r2SCAN+U gives Fe2Mn3F12 (space group R-3c) a calculated minimum vertical gap between the valence and conduction bands of 2.81 eV.
r2SCAN+U predicts that Mn2FeSiO5 (space group P-1) has a net magnetic moment μ of 0.00 μB/atom.
HSE predicts that Li6NI3 (space group I4/m) has a calculated minimum vertical gap between the valence and conduction bands of 3.73 eV.
r²SCAN predicts that RuWB (space group Cmcm) (treated as non-magnetic) has an elastic shear modulus of 154 GPa and an E of 396 GPa.
HSE predicts that ZrCuKTe3 (space group Cmcm) has a density of 5.31 g cm⁻³ and an E_hull (compound itself excluded from the hull) of -36 meV/atom.
r2SCAN+rVV10 predicts that Cs2BaSrBi2 (space group P4/nmm) has a volume per atom of 51.3 Å³ per atom.
GGA-PBE gives Ir5VZr2B2 (space group P4/mbm) an E_f of -0.69 eV atom⁻¹.
r²SCAN predicts that VCr2Se4 (space group C2/m) has an E_f of -0.92 eV atom⁻¹.
HSE predicts that Hg2TeO3 (space group Pma2) has a calculated minimum vertical gap between the valence and conduction bands of 3.29 eV.
r²SCAN predicts that Mn2CaB2 (space group I4/mmm) has a net magnetic moment μ of 0.79 μB/atom.
r²SCAN gives V3Co3O8 (space group R-3m) a calculated minimum vertical gap between the valence and conduction bands of 0.29 eV.
GGA-PBE gives MnSrSb2 (space group Pnma) a density of 5.70 g cm⁻³, an E_hull (compound itself excluded from the hull) of 5 meV/atom, an atomization energy per atom of 3.23 eV atom⁻¹ and a N(E_F) of 0.15 per eV per atom.
r²SCAN gives GdAl2Si2 (space group P-3m1) (remark: the magnetic order is undecided) a maximum magnetic moment on an individual atom of 7.10 μ_B, a saturation magnetization of 0.83 T, a magnitude of the spin polarization at the Fermi level of 18 % and an energy of the lowest non-ferromagnetic order relative to the ferromagnetic state of 1 meV per magnetic atom.
r2SCAN+D3 predicts that H4P2O3Cl2 (space group P1) has an E_f of -1.04 eV atom⁻¹.
r²SCAN predicts that Co3MnY2 (space group C2/c) has a density of 6.98 g cm⁻³, an atomization energy per atom of 4.38 eV atom⁻¹ and a N(E_F) of 0.46 per eV per atom.
rev-vdW-DF2 predicts that Se8IBr (space group P1) has a net magnetic moment μ of 0.00 μB/atom.